{"compound": "A-lanthanum sesquioxide", "system": "diffusion of interstitial fluorine, path: the lowest for long-range travel within one plane, charge -1", "method": "DFT-HSE06", "remark": "not checked against measurements", "minimum eigenvalue of ΔP_ij = P_ij(saddle) − ⟨P_ij(ground state)⟩, averaged over orientations, P being the elastic dipole tensor (positive for expansion) [eV]": 4.9, "intermediate principal component of the activation elastic dipole, saddle point minus orientation-averaged ground state (positive if it expands the crystal) [eV]": 11.3, "largest principal value of the saddle-point elastic dipole tensor relative to the orientationally averaged ground-state dipole tensor (positive for lattice expansion) [eV]": 20.1}
{"compound": "β-carborundum", "system": "diffusion of interstitial sodium, path: the lowest for long-range travel, charge +1", "method": "DFT-PBEsol", "remark": "not checked against measurements", "minimum eigenvalue of ΔP_ij = P_ij(saddle) − ⟨P_ij(ground state)⟩, averaged over orientations, P being the elastic dipole tensor (positive for expansion) [eV]": -14.5, "intermediate principal component of the activation elastic dipole, saddle point minus orientation-averaged ground state (positive if it expands the crystal) [eV]": 9.2, "largest principal value of the saddle-point elastic dipole tensor relative to the orientationally averaged ground-state dipole tensor (positive for lattice expansion) [eV]": 9.2}